Computed values

AlB (Cmcm, orthorhombic) by DFT-r2SCAN -> volume 9.9 Å³/atom
SiAs4Te7 (P-3m1) by r2SCAN+rVV10 -> volume 27.4 Å³/atom
WGa₃N₅ (Cmc2₁, orthorhombic) by DFT-r2SCAN -> volume 10.6 Å³/atom
AlBN₂ (Pm, monoclinic) by DFT-r2SCAN -> volume 9.7 Å³/atom